Calculated properties

[r²SCAN] HgAg2GeSeS3 (space group Cm, monoclinic), (110) surface, half a layer of Hg termination above Se, from the bulk band edges: ionization potential (IP) = 5.5 eV
[r2SCAN+U] weberite-type GaNiAg2F7, (011) surface, Ag (out of AgNi2Ga) termination above 3 F, from the bulk band edges: ionization potential (IP) = 6.5 eV
[r²SCAN] RbAlF4 (space group P4/mbm), (001) surface, ending in half a plane of Rb over F, from the bulk band edges: ionization potential (IP) = 6.3 eV
[HSE] monoclinic praseodymium scandium borate, (10-2) surface, half a layer of B4O12 termination above PrSc3, from the bulk band edges (remark: 4f levels left out): ionization potential (IP) = 8.7 eV
[r²SCAN] copper(I) tetracyanoborate (space group P-43m, cubic), (211) surface, 2 N termination above 2 C (out of 3 C), CuBCN and 2 N, from the bulk band edges: ionization potential (IP) = 7.5 eV
[r²SCAN] Mo2YCsO8 (space group P2/c, monoclinic), (10-1) surface, half a layer of O termination above O, from the bulk band edges: ionization potential (IP) = 7.7 eV
[r2SCAN+rVV10] SrBaSiS4 (space group P21/m, monoclinic), (10-1) surface, Sr termination above S, from the bulk band edges: ionization potential (IP) = 4.7 eV
[HSE] VZn2BiO6 (space group P-1, triclinic), (100) surface, O termination above O and O, from the bulk band edges: ionization potential (IP) = 7.1 eV
[HSE] Ba6As3P (space group P21/c, monoclinic), (001) surface, half a layer of Ba2As2 termination above 2 Ba, from the bulk band edges: ionization potential (IP) = 2.9 eV
[HSE] PdBi2CaO6 (space group R3, rhombohedral), (01-12) surface, O termination above O and 2 Bi, from the bulk band edges: ionization potential (IP) = 5.4 eV
[r²SCAN] alpha-strontium cyanamide, (100) surface, N termination above Sr, from the bulk band edges: ionization potential (IP) = 4.8 eV
[r²SCAN] Ga3ScN4 (space group Cm, monoclinic), (11-1) surface, ScGaN2 termination above Ga2N2, from the bulk band edges: ionization potential (IP) = 4.2 eV
[r²SCAN] Ga2Cu2TeS3 (space group C2, monoclinic), (11-1) surface, Ga termination above 2 S, from the bulk band edges: ionization potential (IP) = 5.2 eV
[r²SCAN] RhSr4O6 (space group R-3c, rhombohedral), (10-11) surface, O termination above 2 Sr, from the bulk band edges: ionization potential (IP) = 2.6 eV
[HSE] orthorhombic CsCaI3 (space group Pnma), (001) surface, ending in 2 I over I, from the bulk band edges: ionization potential (IP) = 7.2 eV
[r²SCAN] ScAlO3 perovskite (space group Pnma), (001) surface, ending in 2 O over O, from the bulk band edges: ionization potential (IP) = 6.9 eV
[r²SCAN] tolovkite (IrSbS), (111) surface, 3 Sb termination above S, from the bulk band edges: ionization potential (IP) = 5.4 eV
[HSE] Sn2HgMgAs4 (space group I-4, tetragonal), (001) surface, half a layer of As termination above HgSn, from the bulk band edges: ionization potential (IP) = 5.2 eV
[HSE] Sr6ZrO8 (space group Fm-3m), (210) surface, ending in O over 2 Sr (out of Sr2ZrO2) and O, from the bulk band edges: ionization potential (IP) = 4.8 eV
[r2SCAN+rVV10] Ba3SiO (space group Imma, orthorhombic), (011) surface, half a layer of Ba termination above O, from the bulk band edges: ionization potential (IP) = 2.1 eV
[r2SCAN+rVV10] tin monosulfide (space group Cmc21, orthorhombic), (150) surface, S termination above Sn and S, from the bulk band edges: ionization potential (IP) = 5.2 eV; vs experimental value: SnS (Pnma): ionisation energy 4.71 eV (single crystal, 300 K, XPS)
[r²SCAN] ScAsS (space group Pnma, orthorhombic), (101) surface, Sc termination above S, from the bulk band edges: ionization potential (IP) = 4.2 eV
[r²SCAN] NiRhF6 (space group R-3), (0001) surface, ending in Ni over 3 F, from the bulk band edges: ionization potential (IP) = 8.6 eV
[r²SCAN] diopside-type MgCaGe2O6, (110) surface, O termination above Mg, from the bulk band edges: ionization potential (IP) = 7.7 eV